[GGA-PBEsol] Rh3Mn2In (P4/mmm): formation energy from the elements = -0.20 eV/atom
[r²SCAN] Rb2LiRhF6 (Fm-3m): median of the energy distribution of optical transitions = 13.27 eV
[DFT-LDA] MnLaSiN (P4/nmm), -1.2% uniaxial strain along [001]: E_strained − E_unstrained = 1.707 meV/atom, uniaxial stress (tension positive) = -3.070 GPa
[GGA-PBEsol] Al5CoIr4 (P4/mmm): 589 nm reflectivity = 50.00 %, refractive index at 589 nm = 2.872, k at 589 nm = 2.826, refractive index at 193 nm = 2.562, k at 193 nm = 1.531
[GGA-PBEsol] CoFe2Ni3 (Cm): DOS within ~0.2 eV of E_F = 0.972 states/eV per atom, spin polarization ratio near the Fermi energy = -66.02 %, maximum spin magnetic moment on a single atom = 2.570 μB
[rev-vdW-DF2] HfVSn2S8 (P3m1): total magnetic moment per atom = 0.08 μB per atom
[SevenNet-l3i5+D3(BJ) (machine-learned potential)] SbNO2Cl6 (Cmmm): softest optical mode frequency at q = 0 (negative if unstable) = -380.4 cm-1
[GGA-PBEsol] Sn7Si2C3 (P3m1), at 2 GPa: DOS within ~0.4 eV of E_F = 0.387 states/eV per atom
[rev-vdW-DF2] HfSe2 (P63/mmc): volume = 24.8 Å^3/atom
[PET-OMat-S (machine-learned potential)] AlMo4W2Ti (R-3m), R-3m order with 50% unlike pairs: Voigt–Reuss–Hill shear modulus = 65.72 GPa, Young's modulus (Voigt–Reuss–Hill average) = 179.1 GPa, elastic constant C11 = 319.3 GPa, elastic constant C12 = 171.5 GPa, elastic constant C13 = 155.7 GPa, elastic constant C33 = 344.7 GPa
[GGA-PBEsol] WAl5 (R32), +1% biaxial strain in the (10-10) plane: DOS within ~0.2 eV of E_F = 0.269 states/eV per atom, E_strained − E_unstrained = 2.638 meV/atom, mean in-plane normal stress in the tension-positive convention = 2.884 GPa
[BEEF-vdW] Ga3InP3Sb (P3m1): elastic constant C44 = 29.50 GPa, ν_H = 0.253, empirically predicted hardness H_V = 5.199 GPa, aggregate compressional wave velocity V_P = 4.801 km s⁻¹, isotropic aggregate V_S = 2.760 km s⁻¹, Debye temperature from elastic wave velocities = 313.2 K
[HSE] AuYOSe (Cmme): calculated smallest direct gap = 1.299 eV
[HSE] chalcopyrite GaAgTe2, +1% uniaxial strain along [110]: mean transverse strain ε_trans = -0.317 %
[r²SCAN] CuBiO2 (P21/m): mean NN distance = 1.913 angstrom, a-axis length = 6.076 angstrom, unit-cell parameter b = 3.577 angstrom, lattice parameter c = 6.682 angstrom, β angle of the conventional unit cell = 117.0 degrees
[PET-OMAD-S (machine-learned potential)] Zn2BeSSe2 (Imm2): B_0 = 71 GPa